DFT results

Task: estimate the hybrid DFT (HSE06) result for BiLaNa$_2$S$_4$ (No. 10) (remark: doubtful).
Answer: electron effective mass 0.38 m_e

Task: estimate the DFT (r2SCAN) result for InO$_2$SY (No. 99).
Answer: electron effective mass 0.27 m_e

Q: What does M11-L give for Na$_3$SbS$_4$ (sodium tetrathioantimonate) (No. 215)?
A: The electron effective mass is 0.36 m_e.

Q: What does DFT-PBEsol give for AgLaSSe (No. 156)?
A: The electron effective mass is 0.39 m_e.